First-principles data

orthorhombic Al3Ti4 in Cmmm, #65, neutral missing Al atom, 28-atom supercell
functional: DFT-r2SCAN
average DOS within approximately ±0.4 eV of the Fermi level: 0.703 states/eV per atom

tetragonal Cu2Pd3W in P4/mmm, #123, Ag substitutional on Cu, substitution level 1/8
functional: DFT-HSE06
average DOS within approximately ±0.4 eV of the Fermi level: 0.427 states/eV per atom